Computed values

crystal & symmetry & system & theory & mean nearest-neighbour (NN) spacing [Å] & Mg-site bond length averaged over the 8 nearest neighbours [Å] \\
\hline
MgMn2Te3 & P-3m1 & on the lattice of CdMn2Te3 & GGA-PBE & 2.938 & 3.108 \\